Calculated properties

- tetragonal CaSrTe4 (P4/nbm), +0.8% uniaxial strain parallel to [110]: r²SCAN total energy per atom referenced to zero strain 0.582 meV atom⁻¹, uniaxial stress (tension positive) 0.733 GPa
- orthorhombic Al2Co3Cu3 (Amm2), (001) biaxial strain, ε∥ = +1.5%, ε⊥ = 0: EAM (force field) total energy per atom referenced to zero strain 3.591 meV atom⁻¹, average in-plane normal stress (+ tensile, − compressive) 2.968 GPa
- CaAuAs (P-6m2), +2.4% uniaxial strain along [1-100], other dimensions held: MACE-MPA-0 (machine-learned potential) total energy per atom referenced to zero strain 4.982 meV atom⁻¹, uniaxial stress (tension positive) 2.755 GPa
- orthorhombic La3S7Ta (Cmcm), (001) biaxial strain, ε∥ = +3%, ε⊥ = 0: r²SCAN total energy per atom referenced to zero strain 19.22 meV atom⁻¹, average in-plane normal stress (+ tensile, − compressive) 4.040 GPa